Simulation summary

HSE06 on r2SCAN geometries (VASP) predicts that substitutional Fe on the Ga site at the (111) intrinsic stacking fault in cubic GaAs [F-43m, no. 216] (in the q = 0 charge state) (remark: not checked against measurements) has a segregation energy at the site closest to the fault plane (negative = bound) of -0.034 eV.
rev-vdW-DF2//r2SCAN+rVV10 predicts that a full inhibitor layer of acetic acid (bound by AcOH + OH* → C2H3O2* + H2O) on amorphous MoO3, OH coverage 4.1 nm⁻² (native MoOx model) (1.46 nm² slab cell, inhibitor loading 4.1 molecules/nm²) (remark: r2SCAN+rVV10 missed its lab check on layers' densities and losses; one patch of a glass that a learned potential made; the full layer is unfavourable at 200 °C and 100 Pa) has a reaction energy per molecule, averaged over the layer of 0.20 eV and a reaction energy of putting back the most weakly held molecule of 0.58 eV.
scalar-relativistic PBE0 gives a pair of neutral Cr and Ag atoms in vacuum (lowest-lying state found, measured from the free-atom dissociation limit) (remark: not checked against measurements) an interatomic potential at 2 Å of 0.757 eV, an interatomic potential at 2.2 Å of -0.542 eV and an interatomic potential at 2.4 Å of -1.048 eV.
one-shot HSE06 on r2SCAN+rVV10 orbitals and geometries gives an isolated slab of 6 cation layers cut parallel to the (100) plane of β-Ga2O3 (space group C2/m) (indexed on a 12.2 × 3.0 × 5.8 Å cell, 2×1 cell, with 1 × (O replaced by 2 F) on each face per 35 Å² cell) (remark: this method missed its lab check; the k-mesh can miss a band edge) an IE from the bulk valence band edge (two-face mean) of 10.41 eV.